Calculated properties

trigonal Eu$_2$H$_3$Cl [P$\bar{3}$m1, #164], +2.4% isotropic strain within the (0001) plane
functional: HISS
maximum local spin moment: 6.835 μ_B
E(ε) − E(0): 6.093 meV/atom
average of the two in-plane principal stresses (tension taken as positive): 2.394 GPa

Ce2CuAgO2S2 [P21/m]
functional: DFT (PBEsol)
maximum local spin moment: 0.719 μ_B

CrGaB2O6 [R-3], spins up-up-down
functional: DSH
maximum local spin moment: 2.951 μ_B

tetragonal In$_2$Fe$_6$N [P4/mmm, #123]
functional: DFT (PBEsol)
maximum local spin moment: 2.393 μ_B
magnetocrystalline anisotropy energy E$_{MCA}$ (positive favors an easy axis): -0.010 meV/atom
MAE per unit volume (positive for easy-axis anisotropy): -0.141 MJ/m³
orbital moment m$_{orb}$ of the most strongly magnetic element: 0.047 μ_B